{"formula": "Ag2CuPO4", "sg": "P1", "xc": "r2SCAN", "highest longitudinal piezoelectric constant e [C/m2]": 1.05, "largest longitudinal piezoelectric modulus d [pC/N]": 17.0, "highest shear-mode piezoelectric charge coefficient [pC/N]": 24.5, "magnitude of dh [pC/N]": 8.4, "maximum longitudinal g coefficient [mV m/N]": 165, "highest thickness coupling coefficient k_t² [%]": 11.5}
{"formula": "FeGaTeO6", "sg": "P-31c", "xc": "r2SCAN+U", "Fe-projected mean phonon frequency [1/cm]": 219, "Ga-projected mean phonon frequency [1/cm]": 239, "Te-projected mean phonon frequency [1/cm]": 261, "O-projected mean phonon frequency [1/cm]": 480}
{"formula": "chalcopyrite MgSnSb2", "xc": "HSE06 + spin-orbit coupling", "intrinsic electrical conductivity divided by the relaxation time at 600 K [×10¹⁸ per Ω m s]": 0.00060, "intrinsic electrical conductivity divided by the relaxation time at 900 K [×10¹⁸ per Ω m s]": 0.022}
{"formula": "Cr3PdN", "sg": "P-4m2", "case": "Cr 2p, reference: chromium, in space group 229", "xc": "r2SCAN", "Fermi-level-referenced binding energy (BE) [eV]": 573.25, "core-level binding energy shift [eV]": -1.01, "initial-state core-level shift [eV]": -1.24, "final-state part of the XPS binding energy shift [eV]": 0.23}